DFT-HSE06 run on O vacancy near the interface of orthorhombic HfO2(100) on amorphous SiO2, 1.8 Å into the orthorhombic HfO2 from interface 1, at a site bonded to 3 Hf (remark: one site in one model; this method missed its lab check) finished: thermodynamic transition level (0/-2) with respect to the valence band maximum of orthorhombic HfO2 = 4.98 eV, ε(0/-2) below the CBM of orthorhombic HfO2 = 1.05 eV, E(0/-2) − E_V, with E_V of amorphous SiO2 = 5.55 eV, conduction band minimum of amorphous SiO2 minus the (0/-2) charge transition level = 1.92 eV